DFT results

Crystal & Symmetry & System & Functional & Remark & Result \\
\hline
Zn2HfO4 & Pbam & - & HSE06 hybrid DFT & - & calculated smallest direct gap 4.465 eV; median energy of the optical transitions 10.74 eV \\
Sc4RhGa3 & - & (110) slab, thickness ~9 Å, Al replacing the outermost Ga atoms & HSE06 hybrid DFT & - & density of states within about 0.2 eV of the Fermi level 0.504 states/eV per atom \\
Ba3Rh4Sn4 & I-42m & Ga-on-Sn substitution, 1/12 substitution & r2SCAN meta-GGA & - & lattice constant a 8.237 Å; lattice constant c 8.235 Å; mean distance from the doped site to its 4 nearest neighbours 2.601 Å; change in volume per atom -0.905 % \\
Cu2HgSiSeTe3 & Cm & Cd-on-Hg substitution, 1/4 substitution & HSE06 hybrid DFT & - & substitution energy -0.64 eV \\
La2Au7Al3 & P2/m & neutral Au vacancy (site 5 of 5), 24 atoms per supercell & mBEEF & - & density of states within about 0.4 eV of the Fermi level 0.469 states/eV per atom \\
HfZrSnSe6 & R3 & - & r2SCAN+rVV10 & - & volume 26.0 Å³/atom \\
PtSe2Br2 & C2/m & isolated sheet, 2-layer slab & rVV10 & - & cleavage energy 0.39 J/m2 \\
Au3Ag2 & P4/m & neutral Ag vacancy, 30 atoms per supercell & r2SCAN meta-GGA & - & mean outward shift of the defect site's first shell of neighbours -0.046 Å; largest shift of a host atom 0.068 Å \\
Cs2KRhF6 & Fm-3m & - & DD-RSH-CAM & - & calculated widest gap near the Fermi level 9.252 eV; calculated gap between filled and empty levels 9.252 eV \\
μ-phase Ta6Ni7(10-11) slab & - & d_slab = 12.3 Å & HISS & doubtful: it includes the strain energy of another functional's geometry & surface energy 3.00 J/m2 \\
La3Rh2PtSn3 & P31m & neutral Sn vacancy, 27 atoms per supercell & DFT (PBEsol) & - & density of states within about 0.4 eV of the Fermi level 0.574 states/eV per atom \\
Si6C5Ge & C222 & B substituting for C (site 3 of 3), 1 in 20 & DFT-LDA & - & calculated gap between filled and empty levels 0.000 eV \\
Cs2K2HgAs2 & R-3m & - & r2SCAN meta-GGA & - & lattice constant a 5.902 Å; lattice constant c 30.14 Å \\
Hf7NbRh2Zn2 & Cm & short dopant–dopant distance & GAM & doubtful: it includes the strain energy of another functional's geometry & interaction energy of the pair (negative for attraction) -0.067 eV \\
CrRh(100) slab & Cmmm & d_slab = 8.6 Å & vdW-DF-C09 & - & calculated band gap 0.00 eV \\
C15 TaV2 & Fd-3m & Zr substituting for Ta, 1 in 8 & PET-MAD-S 1.6 (machine-learned potential) & - & substitution energy 0.67 eV \\
WMo2VTe8 & P-6m2 & - & B1WC & - & largest spin moment on one atom 1.185 μB \\
delafossite AgAlO2 & R-3m & Li substituting for Al, 1 in 16 & r2SCAN meta-GGA & - & substitution energy 6.03 eV \\
Hf2Ge & I4/mcm & Ru substituting for Hf, 1 in 16 & DFT (PBEsol) & - & density of states within about 0.4 eV of the Fermi level 0.498 states/eV per atom \\
RuIn3(100) slab & P4_2/mnm & d_slab = 17.5 Å & DFT (PBEsol) & - & surface energy 1.55 J/m2 \\
InAl5Te3Se3 & Cm & - & PET-OMAD-S+D3(BJ) (machine-learned potential) & - & energy of formation -0.39 eV/atom \\
PtNi7Ge8 & Cm & Fe-on-Ni substitution (site 4 of 5), 1/14 substitution & DFT (PBEsol) & - & density of states within about 0.4 eV of the Fermi level 0.325 states/eV per atom \\
Cd7S5Se2 & I-4m2 & neutral native Se interstitial, 28-atom supercell, elemental reference states & r2SCAN+D3(BJ) & doubtful: it includes the strain energy of another functional's geometry & defect formation energy 1.57 eV \\
In2GaN3 & P-3m1 & (10-10) surface, 11.0 Å film & optB86b-vdW & - & work function 5.21 eV \\
stannite Cu2ZnGeSe4 & I-42m & In substituting for Cu, 1 in 10 & DFT (PBEsol) & - & substitution energy 0.66 eV \\
IrPdNi2Si2 & P4mm & Ge-on-Si substitution (next to 1 Ir, 4 Ni and 4 Pd), 1/8 substitution & r2SCAN+SOC & doubtful: it includes the strain energy of another functional's geometry & substitution energy 0.79 eV \\
TaS2 & R-3m & - & BEEF-vdW & - & density of states within about 0.4 eV of the Fermi level 0.455 states/eV per atom \\
Ca2HfZr3Ir4 & C222 & - & DFT (PBEsol) & - & energy of formation -0.67 eV/atom \\
Y2CI2 & P-3m1 & isolated sheet, layer number N = 1 & HSE12s+SOC & - & electron affinity 4.48 eV \\
Ir7Rh3 & P-1 & Fe-on-Rh substitution (next to 12 Ir), 1/9 substitution & r2SCAN meta-GGA & - & substitution energy -0.19 eV \\
RuNi4Al5 & P4/mmm & - & r2SCAN+SOC & - & density of states within about 0.4 eV of the Fermi level 0.432 states/eV per atom \\
La2Ag3Cu & Pmm2 & - & DFT (PBEsol) & - & volume 22.7 Å³/atom \\